Calculated properties

Within CCSD(T)//ωB97X-D3(BJ), gaseous SiF2(OSiMe3) (name: difluoro(trimethylsiloxo)silicon) (remark: not checked against measurements) is found to have a vertical ionisation energy (VIE) of 9.20 eV, an ionization energy (adiabatic, cation rearranged) of 5.96 eV, a vertical electron affinity of 1.14 eV, an adiabatic electron affinity EA_ad of 2.10 eV and a first VDE of the corresponding monoanion of 3.14 eV.
Within PBE0-D3(BJ)//ωB97X-D3(BJ), the gas-phase dissociative electron attachment e⁻ + Ti(CH2tBu)Cl3 → TiCl3⁻ + CH2tBu (remark: not checked against measurements) is found to have a 0 K thermochemical threshold energy of 0.05 eV.
the aqueous conversion of [Cr(C2H5O7P2)(H2O)4] (octahedral, quartet, ligand bound by 2 phosphoryl O, protonated at alcohol O and phosphoryl O) to [Cr(C2H6O7P2)(OH)(H2O)3] (octahedral, quartet, ligand bound by 2 phosphoryl O, protonated at alcohol O and phosphoryl O ×2) (balanced by liquid water; ligand, in any protonation state: 1-hydroxyethane-1,1-diphosphonate) was studied in LC-ωPBE-D3(BJ)/SMD//B3LYP-D4 with no outer waters (remark: not checked against measurements), where its standard Gibbs free energy change at 25 °C equals -3.3 kJ/mol.
A neutral As atom on N's site in H-passivated GaN(000$\bar{1}$) (0.75 ML H coverage, 1.05 nm² surface cell) was studied in HSE06-D3(BJ)//r2SCAN+rVV10 (remark: r2SCAN+rVV10 missed its lab check), where its energy change on moving the solute from the fifth atomic layer to a covered top-layer site (negative if favourable) equals -0.50 eV, its surface segregation energy from the fifth atomic layer to a threefold site (negative if favourable) equals -2.60 eV and its total-energy difference E$_{3}$ − E$_{5}$ for segregation from the fifth to the third atomic layer equals -0.36 eV.
Within hybrid DFT (HSE06), a Pt–Sb defect pair (Pt$_{\mathrm{Si}}$–Sb$_{\mathrm{Si}}$) in silicon (charge 0, spin 1/2, about Cs symmetry, nucleus: Si with 3 Si at 2.33 to 2.35 Å and 1 Sb at 2.53 Å, 4.07 Å from the atom with the most spin) is found to have a Voronoi atomic spin population ρ of 0.033 electrons, a local s-channel spin population (PAW-sphere projection) of 0.002 electrons, a p-orbital spin population in the atom's PAW sphere of 0.012 electrons and a d-projected spin magnetization within the atom's PAW sphere of 0.001 electrons.
Within r2SCAN+rVV10, an N atom (in F2N; bonded to 2 F, and to Ge of the surface) of reacted NF3 (split into F2N (on Ge) and F (on Ge)) on Ge(100)-(2×1), with one H on each dimer atom (coverage 0.78 per nm²) (remark: other products may be lower) is found to have an interatomic distance between bonded N and F atoms of 1.43 Å, a nitrogen–germanium bond distance to the surface of 1.98 Å and a perpendicular height above the outermost heavy atom of the adsorbate-free substrate of 2.0 Å.
an isolated Co adatom on monolayer WS$_{2}$ under 3% biaxial tensile strain was studied in DFT-PBEsol (remark: the same calculation in r2SCAN+rVV10 missed its lab check on barriers), where its adatom migration barrier for hopping in the most favourable direction equals 0.875 eV.
Within rev-vdW-DF2, Al(hfac)* → Al* + hfac* over Rh(100), hfac being hexafluoroacetylacetonate (hfac: hexafluoroacetylacetonate) (remark: this method missed its lab check; a lower path, on which other bonds change too, may exist) is found to have a forward activation barrier from the adsorbed reactant of 1.26 eV.
Within TASK on r2SCAN geometries, Bi-doped Si$_{3}$Ge (P-4m2, 1.56% of Ge sites substituted, 1.9×10²⁰ cm⁻³) (neutral dopants arranged periodically in an ordered alloy, fixed undoped r2SCAN cell, without spin-orbit interaction) (remark: not checked against measurements) is found to have a band velocity at the Fermi surface normalized to the undoped band's (corrected for the dopant array's band folding) of 1, a band-unfolding weight on the Fermi surface of 72 %, a relative Bi weight in the band's Fermi-surface states of 6.2 % and a Fermi-surface band character from the original atom on the dopant site, before substitution of 0.6 %.
Within optB86b-vdW, the HfSe$_{2}$/Ga$_{2}$Se$_{3}$ heterobilayer with polar α-In$_{2}$Se$_{3}$-type Ga$_{2}$Se$_{3}$ (1×1-on-1×1 heterostructure, misfit strain in the polar layer, its tetrahedral side in contact, its dipole directed toward HfSe$_{2}$) (remark: not checked against measurements; rough, as the gap is nearly or fully closed) is found to have an electrostatic potential difference (top vacuum minus bottom vacuum) of 0.823 V.
the [Ge(H$_{3}$SiO$_{4}$)$_{2}$(OH)$_{4}$]²⁻ anion in water (octahedral, singlet, ligand bound by 2 O, protonated at O ×6; ligand, in any protonation state: silicate) was studied in ωB97M-V/SMD//B3LYP-D4 with no outer waters, where its Ge partial atomic charge (IAO) equals 1.65 e, its mean intrinsic atomic orbital (IAO) charge per H$_{3}$SiO$_{4}$ ligand equals -0.77 e, its IAO charge per coordinated OH group (avg.) equals -0.53 e and its partial charge on the most positive H atom from intrinsic atomic orbital analysis equals 0.418 e.
Within RPBE, a dangling bond of Si3≡Si• type near the Si(001)/HfO$_{2}$ interface (0.6 Å into the Si from interface 1, the upper (001) face of Si against HfO2, total charge 0, reaction: Si• + HCl → Si-Cl + H) (remark: one path at one site in one model; the bonds that change differ from those named; the released atom ends up bonded, not free; not checked against measurements) is found to have an energy difference between final and initial states, E$_{f}$ − E$_{i}$ of -1.21 eV.
Within DFT (r2SCAN), a K dopant on a Ga site in β-gallium oxide (Ga sublattice position coordinated by 6 O atoms, mean separation 2.00 Å, total spin magnetization 1 μB (charge state -1), 0 μB (charge state -2)) (remark: one charge is never the lowest (negative U); such values missed their lab check) is found to have a relaxation energy in charge state -1, from the equilibrium geometry of charge state -2 of 0.53 eV, a S$_{HR}$ in charge state -1, from the geometry of charge state -2 of 13, an effective phonon frequency ħΩ for charge state -1 in the -1/-2 configuration coordinate diagram of 26 meV, a relaxation energy in charge state -2, from the equilibrium geometry of charge state -1 of 1.03 eV, a S$_{HR}$ in charge state -2, from the geometry of charge state -1 of 24 and an effective phonon frequency ħΩ for charge state -2 in the -1/-2 configuration coordinate diagram of 37 meV.
Ti replacing Si at the coincidence interface between Si-terminated CoSi$_{2}$(111) and Si-terminated 3C-SiC(111) (one solute atom per 1.10 nm², with SiC strained 1.5% and 1.5% to fit a 9:13 surface-cell match at 13.9° rotation) was studied in DFT (r2SCAN) (remark: this method missed its lab check; an idealized interface, with no sites tried inside the SiC), where its Rice-Wang embrittlement energy per solute atom, signed negative for embrittlers and positive for cohesion enhancers, solute ending up on the CoSi$_{2}$ fracture surface equals 0.25 eV and its solute effect on work of separation, ΔW$_{sep}$ per unit area, solute on the CoSi$_{2}$ cleavage surface equals 0.04 J m-2.
Within DFT (r2SCAN), oxygen vacancy with incorporated hydrogen near the interface between amorphous HfO$_{2}$ and the amorphous SiO$_{2}$ beneath it (2.0 Å from interface 1 on the amorphous HfO$_{2}$ side) (remark: one site in one model; not checked against measurements) is found to have an energy required to remove the H atom to a free neutral atom at fixed defect charge 0 of 2.53 eV.
Within rev-vdW-DF2, OH adsorbed on Mo(321) precovered with 3.0 (CH3)3CN per nm² (1.67 nm² cell) (remark: the layer has a lower arrangement that the search missed; the search may have missed a lower arrangement of the layer) is found to have an adsorbate net charge from Bader charge analysis of -0.60 e, an adsorption-induced work function shift Δφ of -0.02 eV and a highest adsorbate normal-mode frequency (harmonic approximation) of 3618 cm^-1.
C_i near the Al$_{2}$O$_{3}$/4H-SiC(0001) interface (2.8 Å into the amorphous Al2O3 from interface 1, the Si face, (0001), of 4H-SiC against Al2O3, bonded to 1 Al + 2 O at charge +2, bonded to 2 Al + 1 H + 1 O at charge -2) was studied in TASK (remark: one site in one model; its rebonding leaves an atom further out short of a bond; the defect moves or rebonds away from this site; its depth differs with its charge; the same calculation in HSE06 missed its lab check), where its position of the +2/0 charge transition level relative to the valence-band maximum of 4H-SiC equals 0.62 eV.
an O dangling bond (backed by two Hf) with F in place of the O near the interface of amorphous HfO2 on monolayer WSe2 (1.0 Å into the amorphous HfO2 from interface 2) was studied in r2SCAN+rVV10 (remark: one site in one model; not checked against measurements), where its passivation reaction energy (negative if exothermic) exchanging atoms with F2 molecules and O2 molecules (Fermi level at mid-gap of monolayer WSe2) equals -1.37 eV.
Within r2SCAN+rVV10, the band of the antisymmetric Zn-O stretch of O bonded to Hf and two Zn (one mode per cell) at the reacting site after the step O-H* + O-HfCl3* → (O)2HfCl2* + HCl (earlier: HfCl4 binds at O-H and loses Cl as HCl) on a-InGaZnO$_{4}$ surface at a coverage of 6.9 OH/nm² (A$_{cell}$ = 1.2 nm²) (remark: one small patch, and a learned potential made the glass; the product may have lower forms) is found to have a mean bond distance of the stretching bonds of 1.961 Å and a k$_{∥}$ (Cartesian, interatomic, along the bond) of 5.9 eV/Å².
Mg-doped monoclinic HfO$_{2}$ (P21/c) with Mg on 6.25% of cation sites and charge-compensating vacancies on 3.12% of O sites (epitaxial constraint: polar phase (001), biaxial strain -2%, orientation of lowest energy for this phase, 1 SQS, Hf$_{30}$Mg$_{2}$O$_{62}$) was studied in r2SCAN+rVV10, where its effective coordination number of magnesium equals 5.7, its mean bond length around Mg equals 2.084 Å, its effective coordination number of hafnium equals 6.5, its mean bond length around Hf equals 2.101 Å, its effective coordination number of oxygen equals 3.4 and its mean bond length around O equals 2.101 Å.
An N atom (bonded to C and Mo; accepting an H bond from O; one of 2 alike) of intact adsorbed Mo(NtBu)2(NMe2)2 on amorphous Al2O3 with 7.2 OH per nm² (coverage 0.45 per nm²) was studied in PBEsol ΔSCF on r2SCAN+rVV10 geometries (remark: its lab check passed, but had no case like this; one small patch, and a learned potential made the glass; the surface is metastable, as it has a lower form; at best metastable, as a reacted form is lower; a bond of the surface opens), where its binding energy E$_{b}$ of the nitrogen 1s level with respect to the vacuum level of the surface without adsorbates (calibrated to one measured line) equals 403.01 eV.
An In atom (bonded to 5 O; to 6 O without the defect; 2.68 Å from the defect) at an O vacancy (charge +2; the missing O was bonded to 4 In; nearest metals In at 1.7 Å, In at 2.5 Å, In at 2.7 Å, In at 2.7 Å and Zn at 3.5 Å) in amorphous In-Zn oxide (In:Zn = 1:1) was studied in LAK on r2SCAN geometries (remark: such values missed their lab check, which had only other elements; a learned potential made the glass; the structure isn't a minimum in HSE06), where its C_Q (e²qQ/h) of ¹¹⁵In equals 98 MHz.
Within HSE06 ΔSCF on r2SCAN geometries, a Ga atom (neighbours O at 1.88, 1.99, 2.03 and 2.06 Å; H at 1.58 Å; nearest metal Zn at 2.92 Å; 1.58 Å from the defect) at an O vacancy holding one H (charge +1; as H on metal; the missing O was bonded to 1 In and 2 Ga; nearest metals Ga at 1.9 Å, Ga at 2.2 Å, In at 2.8 Å, In at 3.4 Å and In at 3.5 Å) in amorphous In-Ga-Zn oxide (In:Ga:Zn = 3:1:1) (remark: not checked against measurements; a learned potential made the glass; without the cell's charged background, about 0.2 eV higher per unit of positive charge) is found to have a core-electron binding energy shift ΔCEBE of Ga 2p from the Ga mean in the defect-free film of -0.39 eV.
Within DFT (LDA), (Zn, F) co-doped anatase TiO$_{2}$ (1 Zn_Ti + 2 F_O in 16 f.u.) (minimum-energy configuration among those examined, no residual stress, sp. gr. P$\bar{4}$m2, anatase parent-cell axes (a ≤ b)) (remark: the same calculation in PBEsol on the r2SCAN+rVV10 structure missed its lab check) is found to have an electronic contribution to the permittivity along a of 6.39, a b-axis optical permittivity of 6.39 and a high-frequency dielectric constant along c of 6.05.
Within r2SCAN ΔSCF, a Cu dopant on a Zn site in zincblende zinc sulfide (charge -1, atom: Zn with 4 S at 2.30 to 2.35 Å, 3.8 Å from the defect) (remark: such values missed their lab check, which had only other elements) is found to have a Zn 2p core-electron binding energy shift (ΔCEBE) relative to the pristine lattice of -0.47 eV, an initial-state component of the zinc 2p XPS chemical shift, referenced to the defect-free host of -0.46 eV and a ΔE$_{B}$(Zn 2p) due to final-state effects (vs. the pristine host) of -0.01 eV.
A Hf–H defect pair (Hf$_{\mathrm{La}}$–H$_{\mathrm{i}}$) in hexagonal lanthanum oxide (0 charge state, on the oxygen site with 4 lanthanum neighbors between 2.37 and 2.45 Å) was studied in DFT (r2SCAN), where its 2-atom average of the La net atomic charge (Bader) at 3.4 Å from the defect center equals 2.06 e, its 2-atom average of the O net atomic charge (Bader) at 3.6 Å from the defect center equals -1.42 e, its 2-atom average of the La net atomic charge (Bader) at 4.3 Å from the defect center equals 2.08 e, its Bader charge of one O atom 4.3 Å from the defect center equals -1.42 e and its 2-atom average of the La net atomic charge (Bader) at 4.4 Å from the defect center equals 2.09 e.
A Zn atom (bonded to 4 O; 3.89 Å from the defect) at an O vacancy with one H 2.9 Å away (charge -1; as H on metal; the missing O was bonded to 4 Zn; the metals nearest to the vacant site are Zn at 1.1 Å, Zn at 1.6 Å, Zn at 2.2 Å, Zn at 3.2 Å and Zn at 3.3 Å) in In-Ga-Zn oxide (amorphous, 1:1:4 metal atomic ratio) was studied in DFT (r2SCAN) (remark: such values missed their lab check; a learned potential made the glass; metals trap two of the electrons, and in HSE06 such forms are almost never as stable as charge +1; includes a lasting rearrangement of the glass), where its electric quadrupole interaction constant C_Q(⁶⁷Zn) equals 34.5 MHz and its quadrupole asymmetry parameter η equals 0.46.
Within PBEsol ΔSCF on r2SCAN+rVV10 geometries, a surface Co atom (bonded to H and 7 Si, and to B of the adsorbate; 0.4 Å below the adsorbate-free surface's top heavy atom) beside intact adsorbed BH3 on clean Si-Co-Si trilayer-terminated CoSi$_{2}$(111) (adsorbed at a surface density of 0.91 × 10¹⁴ per cm²) (remark: its lab check passed, but had no case like this) is found to have an E$_{B}$(Co 2p3/2) − E$_{B}$(substrate Co 2p3/2) of -0.07 eV.
The band of the O-H stretch of weakly hydrogen-bonded OH bonded to Si and Y (one mode per cell) at the reacting site after the step Y-O-H* + HfCl4 → Y-O-HfCl3* + HCl (earlier: YCp3 binds at O-H and loses Cp as CpH, then H2O replaces the grafted group's Cp with OH, releasing CpH (twice)) on hydroxylated (101) face of α-cristobalite SiO$_{2}$ with 4.9 OH nm⁻² present as single silanols (A$_{cell}$ = 1.6 nm²) was studied in r2SCAN+rVV10 (remark: one OH had gained or lost an atom beforehand, which the equation doesn't show; the product may have lower forms), where its mean bond distance of the stretching bonds equals 0.970 Å, its k$_{∥}$ (Cartesian, interatomic, along the bond) equals 45.1 eV/Å² and its HB length (H...Cl) equals 2.35 Å.
HfI$_{4}$/m-HfO$_{2}$($\bar{1}$11) (clean surface) (molecular adsorbate, areal density 0.76 nm⁻²) was studied in ωB97M-V//r2SCAN+rVV10 (remark: not checked against measurements), where its ΔE$_{ads}$ (negative means binding) equals -4.31 eV.
niobium trialuminide (I4/mmm) (D022 structure, uniaxial tension along [001] at a constant hydrostatic pressure of 4 GPa, all other stress components relaxed, stress and strain measured from the hydrostatic state) was studied in DFT (r2SCAN), where its minimum acoustic wave modulus ρv_min² (15% strain in tension) equals 39.7 GPa.
the reaction Ti(Cp)* + H* → Ti* + CpH* on Si/Ti-terminated C54-TiSi2(131) (axes a < b < c) was studied in optB88-vdW//rev-vdW-DF2 (remark: this method puts whole depositions too far uphill), where its surface reaction energy ΔE, each adsorbate in its own cell equals 1.53 eV.